[HSE06@PBE] PbS, sheet: electron affinity = 2.6 eV
[DFT (PBE)] ordered In0.5Ga0.5S, sheet (remark: doubtful): electron affinity = 4.3 eV
[DFT (PBEsol)] ordered W0.5Mo0.5O3, sheet, +1.6% in-plane biaxial strain (remark: doubtful): electron affinity = 6.7 eV
[r2SCAN meta-GGA] SnBiSbS4, sheet (remark: doubtful): electron affinity = 5.1 eV
[r2SCAN meta-GGA] GeSb2Se4, sheet (remark: doubtful): electron affinity = 4.8 eV
[HSE06 hybrid DFT] PbO, sheet: electron affinity = 1.8 eV
[TPSS] HfSSe, sheet: electron affinity = 5.0 eV
[DFT (PBE)] GaTe, sheet, +1.5% in-plane biaxial strain: electron affinity = 4.0 eV
[DFT (PBE)] Cr2I2ClBr3, sheet, -0.5% biaxial strain in its plane (remark: doubtful): electron affinity = 4.9 eV
[PBE+D3(BJ)] BiInSe3, sheet (remark: doubtful): electron affinity = 4.6 eV
[PBE+D3(BJ)] GaSbSeTe2, sheet (remark: doubtful): electron affinity = 4.6 eV
[DFT (PBE)] GaS, sheet: electron affinity = 3.9 eV
[DFT (PBE)] PbBi2Se4, sheet, εyy = +3%, other strain components zero, y in-plane and ⊥ shortest lattice vector: electron affinity = 5.2 eV
[DFT (PBEsol)] HfZrO4, sheet, +2% uniaxial strain in its plane, at right angles to a shortest lattice vector: electron affinity = 3.4 eV
[DFT (PBEsol)] GeSc2Te4, sheet: electron affinity = 4.6 eV
[DFT (PBE)] WPBr, sheet (remark: doubtful): electron affinity = 5.6 eV